DFT results

formula; system; theory; remark; result
amorphous In-Ga-Zn-O (In:Ga:Zn = 2:1:1); "In atom (bonded to 6 O; 3.97 Å from the defect) at an O vacancy (charge 0; the missing O was bonded to 1 In, 1 Ga and 1 Zn; nearest metals Zn at 1.5 Å, Ga at 1.7 Å, In at 2.1 Å, Ga at 2.9 Å and Zn at 3.5 Å)"; HSE06 on r2SCAN geometries; "such values missed their lab check, which had only other elements; a learned potential made the glass"; C_Q (e²qQ/h) of ¹¹⁵In 221 MHz
surface step CH3NCHO* + O* → CH3NCO* + OH* on the (111) face of copper; -; harmonic transition-state theory on rev-vdW-DF2; this method missed its lab check on barriers; "log10 k_fwd (s⁻¹ per site, unit coverages) at 200 °C -1.7; log10 k_fwd (s⁻¹ per site, unit coverages) at 300 °C 0.9; log10 k_fwd (s⁻¹ per site, unit coverages) at 400 °C 2.8; log10 of the reverse reaction rate per site in s⁻¹ at unit coverages and 300 °C 2.4"